Simulation summary

When CsLiMnTe2 (I-4m2) is calculated with r²SCAN+rVV10, the mean Bader charge (Cs) is 0.78 e, the mean Bader charge (Li) is 0.87 e, the mean Bader charge (Mn) is 0.90 e and the mean Bader charge (Te) is -1.27 e.
We ran r²SCAN on CrCoNiRh (Pmmm) and found that its electrons per atom (filled shells, Rh 4d) is 8.4 and its band centre from the Fermi level (filled shells, Rh 4d) is -3.33 eV.
When NaLi2ZnF6 (C2/c) is calculated with r²SCAN, the other spins edge below the valence band top is 0.37 eV and the other spins edge above the conduction band bottom is 7.05 eV.
We ran r²SCAN on Co2ZnIn (Pmmm) and found that its interband ε2 (3 eV) is 13 and its interband ε2 (5 eV) is 12.